Computed values

When the N5Ti3Zr2(010) surface in Immm (8.8 Å thin film) is calculated with r2SCAN+SOC, the density of electronic states g(E) within roughly 0.2 eV on either side of the Fermi level is 0.495 states/eV per atom.
When Si7C4Ge3 in R3 is calculated with AM05, the calculated widest DOS gap near the Fermi level EF is 0.507 eV and the calculated HOMO-LUMO energy gap ΔEHL is 0.507 eV.
When the NiYZn3(100) surface in P2_1/m (12.1 Å thin film) is calculated with r2SCAN+rVV10, the density of electronic states g(E) within roughly 0.2 eV on either side of the Fermi level is 0.582 states/eV per atom.
We ran mBEEF on Zn2Ta3NbN8 in R-3m and found that its directionally averaged hole effective mass (harmonic mean) is 0.298 m_e.
We ran PET-OMat-S (machine-learned potential) on a Ge-on-Si substitution (next to 6 Fe, 1 Mn and 6 Si) in Fe3MnSi4 in R3 (substituted fraction x = 1/16) and found that its ΔE_sub is 1.02 eV.
We ran LDA on As2CaO8Zr in C2/m and found that its calculated electronic band gap is 2.78 eV.
We ran PBEsol+SOC on Al3ReU2 in P6_3/mmc and found that its magnetic moment per atom is 0.51 μB per atom.
We ran PET-OMat-S (machine-learned potential) on a Hf-on-Ti substitution in NbSnTi2 in P4/mmm (substituted fraction x = 1/16) and found that its ΔE_sub is 0.26 eV.